DFT results

r2SCAN ΔSCF on r2SCAN+rVV10 geometries predicts that a Hf atom (in C12H14Hf; bonded to 10 C, and to 2 O of the surface) of the adsorbed product of the step O-H* + O-Hf(MeCp)2(OMe)* → (O)2Hf(MeCp)2* + MeOH (earlier: Hf(MeCp)2Me(OMe) binds at O-H and loses Me as CH4) on hydroxylated monoclinic HfO2(-111) surface (2.3 terminal OH/nm², 2.3 bridging OH/nm²) (surface coverage 0.76 nm⁻²) (remark: its lab check passed, but had no case like this; its calibration, in a metal, may not carry over; the product may have lower forms; less sure for a transition metal in a compound) has a core-level Hf 4f7/2 binding energy (from the vacuum level of the adsorbate-free surface, calibrated to one measured line) of 21.28 eV.